DFT results

Calculations on Zn3SnSi2O9 in C2 with sX-LDA (remark: doubtful: it includes the strain energy of another functional's geometry) yield an alloy formation enthalpy from the Amm2 parent compounds ZnSiO₃ and ZnSnO₃ of -6.951 meV atom⁻¹.